Simulation summary

When the band of the O-H stretch of OH bonded to Si (one mode per cell) at the reacting site before the step O-H* + O-MoCl4* → (O)2MoCl3* + HCl (earlier: MoCl5 binds at O-H and loses Cl as HCl) on amorphous SiO2 with 4.1 OH per nm² (1.5 nm² cell) is calculated with rev-vdW-DF2 (remark: one small patch, and a learned potential made the glass), the average length of the bonds undergoing the stretching vibration is 0.973 Å.

When the band of the C-H stretch of CH3 bonded to N (mixed with the antisymmetric C-H stretch of CH3 bonded to N; the 2nd highest in wavenumber of 3 such; 3 modes per cell) at the reacting site after the step N-H* + Hf(NMe2)4 → N-Hf(NMe2)3* + HNMe2 on β-Si3N4(0001) with 6.0 NH2 and 6.0 NH per nm² (1.5 nm² cell) is calculated with rev-vdW-DF2 (remark: the product may have lower forms), the average length of the bonds undergoing the stretching vibration is 1.112 Å.

We ran rev-vdW-DF2 on the band of the Ge-Si stretch of SiH3 bonded to Ge (2 modes per cell) at the reacting site after the step Si2H6(g) → SiH3* + SiH3* (at neighbouring atoms of two dimers in one row (bare Ge and bare Ge)) on (2×1) Si(001) with H termination everywhere else (2.4 nm² cell) (remark: the product may have lower forms) and found that its average length of the bonds undergoing the stretching vibration is 2.393 Å.

We ran DFT-PBEsol on the band of the antisymmetric Al-N stretch of N bonded to three Al and Si (mixed with the skeletal bend at Al bonded to four N; one mode per cell) at the reacting site after the step SiMe3(NMe2) → SiMe3* + NMe2* on bare AlN(10-10) (0.9 nm² cell) (remark: the product may have lower forms) and found that its average length of the bonds undergoing the stretching vibration is 1.930 Å.

When the band of the Hf-O stretch of OH bonded to Hf (mixed with the torsion of OH bonded to Hf; one mode per cell) at the reacting site after the step (O)2HfCl2* + H2O → (O)2HfCl(OH)* + HCl (earlier: HfCl4 binds at O-H and loses Cl as HCl, then the grafted group loses Cl as HCl to another O-H) on hydroxylated monoclinic HfO2(-111), with 2.3 terminal OH and 2.3 bridging OH per nm² (1.3 nm² cell) is calculated with r2SCAN+rVV10 (remark: the product may have lower forms), the average length of the bonds undergoing the stretching vibration is 2.031 Å, the longitudinal interatomic force constant (Cartesian IFC) of the bond is 13.0 eV/Å² and the relative weight of the specified vibration in the band is 75 %.

When the band of the Ge-H stretch of GeH bonded to three Ge (one mode per cell) at the reacting site before the step AsH3(g) → AsH2* + H* (at two bonded surface atoms (bare Ge and bare Ge)) on otherwise hydrogen-terminated Ge(110) surface (1.4 nm² cell) is calculated with r2SCAN+rVV10, the average length of the bonds undergoing the stretching vibration is 1.550 Å and the longitudinal interatomic force constant (Cartesian IFC) of the bond is 14.3 eV/Å².

We ran rev-vdW-DF2 on the band of the Al-O stretch of OH bonded to Al (mixed with the motion of the slab's own bonds; one mode per cell) at the reacting site before the step O-H* + SiMe3(NMe2) → O-SiMe3* + HNMe2 on amorphous Al<sub>2</sub>O<sub>3</sub> surface with 7.2 OH groups per nm² (1.1 nm² cell) (remark: one small patch, and a learned potential made the glass) and found that its average length of the bonds undergoing the stretching vibration is 1.729 Å.